Simulation summary

Within r²SCAN+rVV10, Ge$_2$Sb$_2$Se$_5$ [P$\bar{3}$m1] (calculated at 300 K) is found to have a lattice thermal conductivity along the a axis of 2.1 W/m·K and a b-axis lattice thermal conductivity of 2.1 W/m·K.
Within r2SCAN, kesterite Cu$_2$MgSe$_4$Sn is found to have a root-mean-square displacement of Cu along one axis at 298 K of 0.139 Å, a root-mean-square displacement of Mg along one axis at 298 K of 0.121 Å, a root-mean-square displacement of Sn along one axis at 298 K of 0.102 Å and a root-mean-square displacement of Se along one axis at 298 K of 0.107 Å.
Within r²SCAN+rVV10, P$_2$S$_8$Ti [P$\bar{4}$n2] is found to have a lattice vibrational free energy at 50 K of 51 meV per atom, a lattice vibrational free energy at 100 K of 48 meV per atom, a lattice vibrational free energy at 200 K of 34 meV per atom, a lattice vibrational free energy at 298 K of 12 meV per atom, a lattice vibrational free energy at 600 K of -96 meV per atom and a lattice vibrational free energy at 1000 K of -296 meV per atom.
CdInSbSe [R3m] was studied in HSE06 with spin–orbit coupling, where its conductivity-to-relaxation-time ratio (undoped, a direction, 300 K) equals 0.020 ×10¹⁸ per Ω m s, its conductivity-to-relaxation-time ratio (undoped, a direction, 600 K) equals 0.31 ×10¹⁸ per Ω m s, its conductivity-to-relaxation-time ratio (undoped, a direction, 900 K) equals 0.94 ×10¹⁸ per Ω m s, its undoped electrical conductivity over relaxation time along the c axis at 300 K equals 0.010 ×10¹⁸ per Ω m s, its undoped electrical conductivity over relaxation time along the c axis at 600 K equals 0.18 ×10¹⁸ per Ω m s and its undoped electrical conductivity over relaxation time along the c axis at 900 K equals 0.64 ×10¹⁸ per Ω m s.